Calculated properties

* amorphous InGaZnO4, O atom (bonded to 2 In and 2 Zn; 3.49 Å from the defect) at an O vacancy holding two H (charge 0; as one H on metal and a hydroxyl; the missing O was bonded to 3 In; nearest metals In at 2.0 Å, In at 2.1 Å, In at 2.3 Å, Zn at 3.0 Å and Zn at 3.2 Å): r²SCAN (remark: such values missed their lab check; a learned potential made the glass; it may ionize in a larger cell; includes a lasting rearrangement of the glass; the sign means little, as η is near 1) quadrupole coupling C_Q of ¹⁷O -2.18 MHz, field-gradient asymmetry η 0.97